Within optPBE-vdW, AuCu5Ga2 (I4/mmm) is found to have a DOS within ~0.2 eV of EF of 0.318 states/eV per atom.
Al2Ga3N4Sb (R3m, No. 160) was studied in HISS (remark: doubtful), where its DOS within ~0.2 eV of EF equals 0.079 states/eV per atom.
Within v2-sregTM, intermetallic TaCo2Ga (Fm-3m, No. 225) ((001) in-plane biaxial strain of -1.2%) is found to have a DOS within ~0.2 eV of EF of 0.214 states/eV per atom, a mean carrier speed at the Fermi energy of 4.484 10⁵ m/s, a spin polarization near the Fermi level of 99.97 % and a max. atomic spin moment ms of 1.058 Bohr magnetons.
intermetallic RuAl7 (P4/mmm, No. 123) was studied in DFT-LDA, where its DOS within ~0.2 eV of EF equals 0.396 states/eV per atom.
intermetallic W2Ni (I4/mcm, No. 140) was studied in DFT-LDA, where its DOS within ~0.2 eV of EF equals 1.026 states/eV per atom.
Within r2SCAN meta-GGA, intermetallic Mg2YIr2 (I4/mmm, No. 139) (in the unit cell of Mg2YFe2) is found to have a DOS within ~0.2 eV of EF of 0.400 states/eV per atom.
Ge4PbC3 (P3m1) (on the lattice of Ge4SnC3) was studied in DFT-LDA (remark: doubtful), where its DOS within ~0.2 eV of EF equals 0.224 states/eV per atom.
MoAu3 (R-3m) (on the lattice of MoPd3) was studied in DFT-LDA, where its DOS within ~0.2 eV of EF equals 0.606 states/eV per atom and its mean carrier speed at the Fermi energy equals 5.634 10⁵ m/s.
Al5As3N2 (R3m, No. 160) was studied in HSE06 hybrid DFT, where its DOS within ~0.2 eV of EF equals 0.038 states/eV per atom.
Within HSE06 hybrid DFT, intermetallic Mg4Pt2InAl (P-6m2, No. 187) is found to have a DOS within ~0.2 eV of EF of 0.249 states/eV per atom.
ordered Mg0.25Cd0.25Zn0.5 (I4/mmm, No. 139) (in the unit cell of MgAuZn2) was studied in BEEF-vdW, where its DOS within ~0.2 eV of EF equals 0.328 states/eV per atom and its mean carrier speed at the Fermi energy equals 11.43 10⁵ m/s.
intermetallic WZnAl2 (I-4m2, No. 119) was studied in WC+SOC, where its DOS within ~0.2 eV of EF equals 0.135 states/eV per atom.
Within BLYP, intermetallic PdAuCuIn (Pmmm, No. 47) is found to have a DOS within ~0.2 eV of EF of 0.415 states/eV per atom and a mean carrier speed at the Fermi energy of 7.313 10⁵ m/s.
Within HSE12s+SOC, TiAuIn2 (P4/mmm) (-3.6% uniaxial strain along [001]) is found to have a DOS within ~0.2 eV of EF of 0.450 states/eV per atom, a mean carrier speed at the Fermi energy of 5.044 10⁵ m/s, an E_strain of 7.852 meV atom⁻¹ and a uniaxial normal stress (compression negative) of -3.933 GPa.
Within DFT-LDA, Ba2F2Nb2OSe2 (I4/mmm, No. 139) (remark: doubtful) is found to have a DOS within ~0.2 eV of EF of 0.494 states/eV per atom.
Within HISS, AuSn (Cmcm) is found to have a DOS within ~0.2 eV of EF of 0.387 states/eV per atom and a mean carrier speed at the Fermi energy of 11.87 10⁵ m/s.
intermetallic NbRhNi (I4mm, No. 107) was studied in r2SCAN meta-GGA, where its DOS within ~0.2 eV of EF equals 0.468 states/eV per atom, its mean carrier speed at the Fermi energy equals 3.789 10⁵ m/s, its direction-averaged ωp equals 4.066 eV, its intraband plasma energy for polarisation parallel to the basal plane equals 4.187 eV, its Drude plasma frequency for light polarized along c equals 3.814 eV and its direction-averaged ρλ equals 14.52 10⁻¹⁶ Ω m².
Within HSE06 hybrid DFT, Mg4AuTl (I422) is found to have a DOS within ~0.2 eV of EF of 0.301 states/eV per atom.
Within vdW-DF, BaAgSn3 (I4mm) is found to have a DOS within ~0.2 eV of EF of 0.361 states/eV per atom.
Within r2SCAN meta-GGA, Y2Fe2CSi2 (C2/m) (at 6 GPa) is found to have a DOS within ~0.2 eV of EF of 0.424 states/eV per atom.
Within DFT (PBEsol), ordered Zr0.5Ti0.5N (R-3m, No. 166) is found to have a DOS within ~0.2 eV of EF of 0.386 states/eV per atom, a mean carrier speed at the Fermi energy of 6.923 10⁵ m/s, a direction-averaged ωp of 7.586 eV, an intraband plasma energy for polarisation parallel to the basal plane of 7.484 eV, a Drude plasma frequency for light polarized along c of 7.785 eV and a direction-averaged ρλ of 6.837 10⁻¹⁶ Ω m².
Within AM05, intermetallic VAl (Cm, No. 8) is found to have a DOS within ~0.2 eV of EF of 0.762 states/eV per atom.
Within DFT-LDA, intermetallic YMoSn (P4/nmm, No. 129) is found to have a DOS within ~0.2 eV of EF of 0.987 states/eV per atom.
Within r2SCAN meta-GGA, intermetallic Pt2Al (Cmc21, No. 36) is found to have a DOS within ~0.2 eV of EF of 0.459 states/eV per atom.
the niobium platinum germanide NbPt2Ge3 (Pm, No. 6) was studied in HSE06 hybrid DFT, where its DOS within ~0.2 eV of EF equals 0.289 states/eV per atom.
intermetallic Ba4Zn (I4/m, No. 87) was studied in HSE06 hybrid DFT, where its DOS within ~0.2 eV of EF equals 1.015 states/eV per atom.
Within TM, alpha-Cr2Ti (+2.25% [001]/[110] shear strain) is found to have a DOS within ~0.2 eV of EF of 0.526 states/eV per atom, an E_strain of 1.751 meV atom⁻¹ and a tangential stress of 1.917 GPa.
Within LDA+U, BaO6RhSi (P312, No. 149) is found to have a DOS within ~0.2 eV of EF of 0.691 states/eV per atom, a spin polarization near the Fermi level of 13.34 % and a max. atomic spin moment ms of 0.455 Bohr magnetons.
Within DFT (PBEsol), the copper silicide CuSi (Immm, No. 71) (P = 5 GPa) is found to have a DOS within ~0.2 eV of EF of 0.252 states/eV per atom and a mean carrier speed at the Fermi energy of 8.288 10⁵ m/s.
intermetallic Ir3Au (Cmmm, No. 65) (in the unit cell of Pt3Au) was studied in HSE06 hybrid DFT, where its DOS within ~0.2 eV of EF equals 1.085 states/eV per atom.
intermetallic ZrTa3Ga2 (Fmm2, No. 42) was studied in HSE06 hybrid DFT, where its DOS within ~0.2 eV of EF equals 0.408 states/eV per atom.
intermetallic LaY3 (P-6m2, No. 187) (in the unit cell of LaSc3) was studied in r²SCAN+SOC, where its DOS within ~0.2 eV of EF equals 1.481 states/eV per atom and its mean carrier speed at the Fermi energy equals 2.650 10⁵ m/s.